DFT results

formula  space group  system  theory  remark  result
amorphous indium gallium zinc oxide with an atomic ratio of In:Ga:Zn = 2:3:1  -  Ga atom (bonded to 4 O; 3.04 Å from the defect) at interstitial H (charge -1; as a hydroxyl; nearest metals Zn at 2.4 Å, Ga at 2.6 Å, In at 2.7 Å, In at 2.8 Å and Ga at 3.0 Å)  LAK on r²SCAN geometries  such values missed their lab check; a learned potential made the glass; it may ionize in a larger cell; metals trap two of the electrons, and in HSE06 such forms are almost never as stable as charge +1  ⁷¹Ga quadrupolar coupling constant C_Q 24.2 MHz
SiH2I2 adsorbed on Si-terminated IrSi(011) (axes b < a < c) precovered with 8.9 Cl per nm²  -  1.57 nm² cell  optB88-vdW//rev-vdW-DF2  the same calculation in rev-vdW-DF2 missed its lab check on clean surfaces; it may split as it lands; an adsorbed state may be short-lived; it binds differently on the clean surface  adsorption energy penalty vs. the clean surface (positive = weaker binding) 0.21 eV
HfO2  Pca21  Si on Hf's site, net spin 1 μB at charge +1 and 0 μB at charge 0  HISS  such values missed their lab check  PL band width W(0 K) for electron capture by the +1 state 0.56 eV
elementary step SiH3N(CH3)2* → SiH2N(CH3)2* + H* on NiSi(111) (Ni/Si termination) precovered with 1.9 ethylcyclopentadienyl (EtCp) per nm²  -  1.54 nm² of surface per periodic cell  rev-vdW-DF2  this method missed its lab check on clean surfaces' barriers; the saddle has no imaginary mode on a rigid slab; the saddle is mainly another motion than the bond's breaking; the clean surface's cell may differ in width; the clean surface's value is doubtful  transition-state energy relative to that on the clean surface, both referenced to the gas phase 0.50 eV
a-InGaZnO4 model prepared by cooling at 3 K/ps  -  O atom (bonded to 4 In and 1 Zn; 2.88 Å from the defect) at an O vacancy with one H 2.3 Å away (charge -1; as H on metal; the missing O was bonded to 2 In and 1 Ga; the metals nearest to the vacant site are Ga at 1.4 Å, In at 1.8 Å, In at 2.2 Å, Ga at 3.3 Å and Zn at 3.5 Å)  r2SCAN  such values missed their lab check; a learned potential made the glass; metals trap two of the electrons, and in HSE06 such forms are almost never as stable as charge +1  ¹⁷O quadrupolar coupling constant C_Q 2.56 MHz; ηQ 0.67
4H-SiC  P63mc  Ti on Si's site next to interstitial F, 4H polytype, charge 0, spin 1/2, on the quasi-cubic site of Si, about Cs symmetry, nucleus: Ti with 1 F at 1.87 Å, 4 C at 1.99 to 2.20 Å and 3 Si at 2.53 to 2.58 Å, part of the defect and with the most spin  r²SCAN on HSE06 geometries  transition-metal guests' couplings missed their lab check; this charge is never the stable one; the orbital term is left out, and may be large; in a test radical the isotropic part was over 25% off the all-electron value  axial component of the ⁴⁷Ti hyperfine tensor, (A∥ − a_iso)/2 9.29 MHz
S diffusion away from the bulk at the Si-terminated PtSi(011) surface  -  axis convention b < a < c, θ(S) = 1.3 nm⁻², hop from the preferred site 0–2.37 Å deep to the preferred adsorption site  RPBE on rescaled rev-vdW-DF2 geometries  not checked against measurements; a host atom moved far off its site; metastable, as a structure with a displaced host atom lies lower; the saddle leads to a state with a displaced host atom  overall barrier height excluding zero-point energy 0.08 eV
tetragonal ordered Ga0.5Al0.5Sb  P-4m2, no. 115  substitutional Ag on the Ga site, ordered alloy  DD-RSH-CAM  -  highest thermodynamically stable charge state 0.00 e; lower end of the stable charge-state range -2 e
SnSSe(S-Sn-Se)/SnSe2, halfway between AbC AbC and AbC BcA, SnSSe on top and its atoms listed from the bottom  -  stacking order: bottom → top, anions: uppercase, in-plane lattices: strained to match  optB86b-vdW  not checked against measurements; sensitive to the choice of valence shells  ΔE relative to AbC AbC stacking 34.37 meV per unit cell; interlayer separation measured between the facing planes of atoms 3.098 Å
splitting of surface-bound N2H4 into 2 surface-bound NH2 fragments on molybdenum(321) with a pre-existing fluorine coverage of 10.8 atoms per nm²  -  1.11 nm² of surface per periodic cell  harmonic transition-state theory on optB88-vdW//rev-vdW-DF2  the same calculation in rev-vdW-DF2 missed its lab check on clean surfaces' barriers  common logarithm of the rate constant of the back reaction in s⁻¹ per site, at 300 °C and unit coverages -9.7
amorphous oxide of In and Zn in the atomic ratio 1:2  -  Zn atom (neighbours O at 1.83, 1.88 and 1.99 Å; nearest metal Zn at 2.88 Å; 2.19 Å from the defect) at an O vacancy (charge +2; the missing O was bonded to 2 In and 1 Zn; nearest metals In at 2.1 Å, Zn at 2.2 Å, In at 2.3 Å, Zn at 2.6 Å and Zn at 3.2 Å)  r2SCAN  such values missed their lab check; a learned potential made the glass  ⁶⁷Zn quadrupole coupling constant (C_Q) 50.0 MHz; ηQ 0.64
hydroxylated α-Al2O3(0001) slab carrying 15.3 bridging OH groups per square nanometer of surface  -  O atom (in a molecule with no bond to the surface; bonded to C; accepting 2 H bonds from O) of intact adsorbed 2,2,6,6-tetramethyl-3,5-heptanedione (enol), surface concentration Γ = 0.73 nm⁻²  HSE06 ΔSCF on r²SCAN+rVV10 geometries  not checked against measurements  core-level O 1s binding-energy shift (relative to O bonded to C in gaseous Hthd) -0.49 eV
TiN/AlN/TiN stack in short circuit ((0001)-oriented wurtzite film, Ti-terminated (111) electrodes)  -  8 cation planes thick, rock-salt TiN strained to fit the film, abrupt single-domain model, with 1/3 N removed for each outermost cation at its top interface, polarized away from the top interface  PBEsol with a finer k-mesh on r²SCAN+rVV10 geometries  not checked against measurements; includes any change in the interface's reconstruction  energy change from the stoichiometric interface (relative to N2 at 0 K, uncorrected) 3.46 eV per N removed
cubic Mo-Al compound Mo3Al  Pm-3n, no. 223  free-standing [110] nanowire (d = 0.64 nm), 15 atoms/cell, cell formula Al4Mo11, 300 K, I ∥ wire axis  r2SCAN  not checked against measurements; another spin state competes  conductance in the ballistic limit 2.14 G₀; Sharvin conductance per unit cross section GSh/A 0.509 ×10¹⁵ S/m²; area-normalized ballistic conductance relative to bulk 1.02; conductivity relative to bulk at the same constant relaxation time 0.502
reaction Ti(C6H6)2(g) + 3 AlH3(N(CH3)3)(g) → Al3Ti(s) + C6H6(g) + 3 N(CH3)3(g) + CH3CH2CH3(g) + 5/4 C2H4(g) + 1/2 CH4(g)  -  -  optB88-vdW//rev-vdW-DF2  this method missed its lab check, putting depositions too far uphill  electronic reaction energy ΔEr -2.94 eV; reaction free energy at 200 °C with each gas at 1 bar -4.19 eV; reaction free energy at 300 °C with each gas at 1 bar -4.57 eV; reaction free energy at 400 °C with each gas at 1 bar -4.94 eV
the reaction SiHN(CH2CH(CH3)(O))(CH3)2* → SiN(CH2CH(CH3)(O))(CH3)2* + H* on Ni(111)  -  -  harmonic transition-state theory on rev-vdW-DF2  this method missed its lab check on barriers  200 °C forward rate constant, log10(k/s⁻¹) 10.4; 300 °C forward rate constant, log10(k/s⁻¹) 10.9; 400 °C forward rate constant, log10(k/s⁻¹) 11.3; common logarithm of the rate constant of the back reaction in s⁻¹ per site, at 300 °C and unit coverages 8.7
ordered Hf0.5Zr0.5O2  P-1, no. 2  Ti interstitial defect, ordered alloy  HSE06  a lower state may be missing; a charge may not be stable; the carriers may be the host's own; this method missed its lab check  lower end of the stable charge-state range -2 e
gas-phase dissociative electron attachment e⁻ + Nb(SiMe3)F4 → Nb(SiMe3)F3⁻ + F  -  -  r²SCAN-D4//ωB97X-D3(BJ)  not checked against measurements  thermochemical threshold at 0 K 4.19 eV
GaEt3 adsorbed on fluorinated monoclinic ZrO2(-111), with 18.0 F per nm²  -  molecularly adsorbed at 0.75 per nm²  r²SCAN+rVV10  the surface is metastable, as it has a lower form  net Bader charge of the adsorbate 0.08 e; E_vac(after adsorption) − E_vac(before adsorption) -0.15 eV
zinc-blende boron nitride  -  defect pair of a vacancy on the N sublattice and substitutional Si on the B site, most stable configuration of each charge state  r2SCAN  not checked against measurements  (2+/+) double donor level above the valence band 1.96 eV; pressure coefficient of the (+2/+1) transition level relative to the valence band maximum -8 meV/GPa; ∂(E_CBM − ε(+2/+1))/∂P 12 meV/GPa
the reactant complex of the gas-phase protolysis Ta(CH3O)2Cl3 + CH3OH → Ta(CH3O)3Cl2 + HCl  -  singlet  ωB97X-D3(BJ)  -  hydrogen–chlorine distance for the bond that the reaction forms 2.40 Å; Mayer bond order of the new H–Cl bond made by the reaction 0.04
amorphous In-Ga-Zn oxide (In:Ga:Zn = 1:3:2)  -  O atom (bonded to 2 Ga and 1 Zn; 2.93 Å from the defect) at interstitial H (charge +1; as a hydroxyl; nearest metals Ga at 2.4 Å, In at 2.6 Å, Ga at 2.7 Å, Zn at 2.9 Å and Ga at 3.2 Å)  LAK on r²SCAN geometries  such values missed their lab check; a learned potential made the glass  ¹⁷O quadrupolar coupling constant C_Q -4.31 MHz
dissociation of adsorbed SiH4 into adsorbed SiH3 and H on the Br-covered, Si-terminated Mo3Si(110) surface (7.4 Br nm⁻²)  -  1.35 nm² of surface per periodic cell  r²SCAN+rVV10//rev-vdW-DF2  not checked against measurements; the layer rearranges into a higher form than its reference, and a lower one may exist; an adsorbed state may be short-lived  surface reaction energy ΔE, each adsorbate in its own cell 0.25 eV
O-vacancy defect near the interface of an amorphous La2O3 film on amorphous SiO2  -  depth 2.4 Å in a-La2O3 from interface 1, site with 3 La bonds, Fermi level at the a-La2O3 valence-band maximum, referenced to O2 molecules  HISS  one site in one model; not converged with the cell's size; a broken-symmetry spin state; not checked against measurements  E_form(q = -2) 15.94 eV
tetragonal ordered In0.5Al0.5P  P-4m2, no. 115  Li interstitial defect  r²SCAN with HSE06 band edges  a lower state may be missing  highest thermodynamically stable charge state 1 e; lower end of the stable charge-state range 0.00 e
wurtzite GaN co-doped with Be (25% of cation sites) and Ge (25% of cation sites)  -  zero external stress, single Ga24Be12Ge12N48 SQS cell, concerted ferroelectric switching via layered hexagonal geometry  r2SCAN  the same calculation in r2SCAN+rVV10 missed its lab check; real films switch at far lower fields  intrinsic coercive field for forward switching, from the steepest slope of the energy path 39.5 MV/cm; backward intrinsic coercive field (maximum-slope estimate from the switching path) 40.0 MV/cm
zinc-blende GaP  F-43m  N on P's site next to a vacancy of P, charge +1  r2SCAN  -  Q_Ga (Bader, single atom at r = 3.8 Å from the defect centre) 0.53 e; Q_Ga (Bader, single atom at r = 3.9 Å from the defect centre) 0.94 e; Q_P (Bader, single atom at r = 4.9 Å from the defect centre) -0.78 e; P Bader charge averaged over 4 atoms located 5.0 Å from the center of the defect -0.81 e; Q_P (Bader, single atom at r = 5.7 Å from the defect centre) -0.80 e
diamond cubic Si  Fd-3m  Sn on Si's site next to interstitial N, net spin 0 μB at charge +1 and 1 μB at charge 0  DD-r²SCAN  such values missed their lab check  PL band width W(0 K) for electron capture by the +1 state 0.11 eV; PL FWHM (0 K, hole capture, initial charge 0) 0.11 eV
hafnon (hafnium(IV) silicate)  -  substitutional Sc on the Hf site, charge 0, spin 1/2, about C1 symmetry, nucleus: O with 1 Si at 1.61 Å and 2 Hf at 2.12 to 2.26 Å, 2.63 Å from the atom with the most spin  r²SCAN on HSE06 geometries  a lower, rearranged state exists; in a test radical the isotropic part was over 25% off the all-electron value  ¹⁷O A_iso -5.02 MHz; ¹⁷O anisotropic HFCC A_aniso (A∥ = A_iso + 2A_aniso) -9.39 MHz
amorphous Ga-Zn oxide (Ga:Zn = 1:5)  -  O atom (bonded to 4 Zn at 1.92 to 2.07 Å), defect-free, quenched sample 3  r2SCAN  such values missed their lab check; a learned potential made the glass  ¹⁷O quadrupolar coupling constant C_Q 3.47 MHz; ηQ 0.25
cubic ordered Mg0.25Zn0.75Se  P-43m, no. 215  Ni interstitial defect, ordered alloy, under the most favorable growth conditions for the defect, Δμ_Ni = 0 eV relative to the elemental phase  r²SCAN with HSE06 band edges  a lower state may be missing; not checked against measurements  defect formation energy ΔHD,q (q = +2, EF = EV) -0.07 eV; defect formation energy ΔHD,q (q = +1, EF = EV) 0.40 eV; defect formation energy ΔHD,q (q = 0, EF = EV) 1.92 eV; defect formation energy ΔHD,q (q = -1, EF = EV) 5.43 eV; formation energy with the Fermi level at midgap 1.72 eV
hexagonal hafnium diboride  P6/mmm, no. 191  H bound to the Hf vacancy, H adjacent to 1 B, relative to the defect-free crystal and gas-phase H2, pure Hf as reservoir for the removed Hf  PBEsol on rescaled r²SCAN geometries  not checked against measurements  dissolution energy neglecting zero-point vibrations 5.31 eV; energy of solution corrected for zero-point vibrations using r2SCAN frequencies 5.41 eV